DFT results

formula	space group	system	functional	remark	result
TaCr3Si4	R3	+2% uniaxial strain along [0001]	PET-OMat-S (machine-learned potential)	-	strain energy 4.382 meV/atom; uniaxial stress (tension positive) 5.223 GPa
t-ZrO2	-	+2% [001] uniaxial strain, lateral dimensions fixed	GGA-PBEsol	-	strain energy 3.817 meV/atom; uniaxial stress (tension positive) 5.537 GPa
Sb4S3Te3	C2/m, No. 12	uniaxially strained by +2.4% along [001]	SevenNet-0+D3(BJ) (machine-learned potential)	-	strain energy 1.535 meV/atom; uniaxial stress (tension positive) 0.746 GPa
nitratine (NaNO3)	-	+1.5% biaxial strain in (11-20), no Poisson relaxation	GGA-PBE	-	strain energy 0.408 meV/atom; mean biaxial stress (tension positive) 0.811 GPa
Fe2PtNi9	Cmmm, No. 65	uniaxially strained by -0.8% along [100]	EAM (force field)	-	strain energy 0.464 meV/atom; uniaxial stress (tension positive) -1.706 GPa
Ag2NiSn	P4/nmm, No. 129	under biaxial strain of -4.5% in the (001) plane	GGA-PBEsol	doubtful	strain energy 13.54 meV/atom
SiO2	Fddd	+0.5% biaxial strain in the (001) plane	non-SCC DFTB (tight binding)	-	strain energy 0.276 meV/atom; mean biaxial stress (tension positive) 0.677 GPa
Pt3NiGe2Si2	Pm, No. 6	uniaxially strained by +3.6% along [010]	SevenNet-0 (machine-learned potential)	-	strain energy 1.848 meV/atom; uniaxial stress (tension positive) 1.159 GPa
MoPt5	Cm, No. 8	+3% biaxial strain in (001), no Poisson relaxation	MACE-MPA-0 (machine-learned potential)	-	strain energy 36.34 meV/atom; mean biaxial stress (tension positive) 11.24 GPa
La2ScAlO6	R-3	+1% uniaxial strain along [1-100]	PET-OMat-S (machine-learned potential)	-	strain energy -0.121 meV/atom; uniaxial stress (tension positive) 2.226 GPa
YScInN3	P3m1, No. 156	uniaxially strained by -1% along [0001]	GGA-PBEsol	-	strain energy 1.257 meV/atom; uniaxial stress (tension positive) -3.005 GPa
paraelectric LiTaO3	-	under biaxial strain of +3% in the (0001) plane	PET-OMat-S+D3(BJ) (machine-learned potential)	-	strain energy 15.57 meV/atom; mean biaxial stress (tension positive) 7.377 GPa